Calculated properties

C₁₁H₁₂AgBrN₂ (space group P1̄, triclinic) | r2SCAN+rVV10 shifted to the HSE06 gap | index of refraction at 38° to the b-axis for a wavelength of 589 nm: 1.79 | refractive index at 589 nm for light polarized at 35° to a: 1.90 | refractive index n for 589 nm light polarised at 19° to the c axis: 1.97
Co₅Al (space group Cmmm, orthorhombic) | DFT (r2SCAN) | small-sphere absorption in water over the 400–700 nm range: 16 μm²/μm³ | small-sphere absorption in water over the 700–1350 nm range: 4.4 μm²/μm³
Zr₂AuGa₂ (space group P4/mbm, tetragonal) | DFT (r2SCAN) | density of states at the Fermi level: 0.29 per eV per atom
Ga3Sn5F19 (space group I4cm) | r2SCAN shifted to the HSE06 gap | direct absorption edge (α = 1 μm⁻¹): 5.34 eV | calculated absorption onset relative to the band gap: 0.26 eV | direct absorption edge (α = 10 μm⁻¹): 5.75 eV | 589 nm absorption coefficient due to k-conserving transitions: 0.00 per μm | ideal PCE at 0.5 μm absorber thickness (direct transitions only): 0.0 %